Calculated properties

- ordered Ta₀.₂₅Nb₀.₇₅B (No. 221), -0.8% [110] uniaxial strain: PBEsol DOS near EF (about ±0.2 eV) 0.214 states/eV per atom, strain energy Es 0.881 meV atom⁻¹, axial stress under uniaxial loading (tensile positive) -2.960 GPa
- iron cobalt platinum nitride FeCo₂PtN (No. 123), at 6 gigapascals: MACE-MPA-0 (machine-learned potential) mean atomic volume 11 Å3/atom
- titanium tin oxide Ti₃SnO₈ (No. 3), +1.5% [100] uniaxial strain: GLLB-SC calculated smallest direct gap 4.696 eV
- HfSe₃TeV (No. 6), spin-unpolarized: r2SCAN+D3(BJ) (remark: doubtful: it includes the strain energy of another functional's geometry) energy relative to the solution obtained from ferromagnetic initial spins 408.2 meV per V atom